{"formula": "amorphous InGaZnO4 (a-InGaZnO4)", "case": "O atom (bonded to 3 In and 1 Ga; 3.47 Å from the defect) at interstitial H (charge +1; as a hydroxyl; nearest metals In at 2.5 Å, In at 2.7 Å, Ga at 2.7 Å, Ga at 2.9 Å and In at 3.1 Å)", "xc": "LAK on r2SCAN geometries", "remark": "such values missed their lab check; a learned potential made the glass", "oxygen-17 quadrupolar coupling C_Q [MHz]": -2.39}